DFT results

Task: estimate the DFT-r2SCAN result for the (102) surface of YBC5 (Amm2).
Answer: surface energy γ 1.42 J m⁻²

Task: estimate the HSE06+D3 result for wurtzite MgTe (P63mc).
Answer: calculated energy gap 3.57 eV
Experimentally, it has a band gap of 3.49 eV (β, wurtzite, direct).

Task: estimate the DD-r2SCANH with spin-orbit coupling result for Cs₄In₄O₇ (C2, No. 5).
Answer: calculated energy gap 3.71 eV

Task: estimate the r2SCAN+U result for Mg4WO5 (I4/m).
Answer: cell volume per atom 9.8 Å³ per atom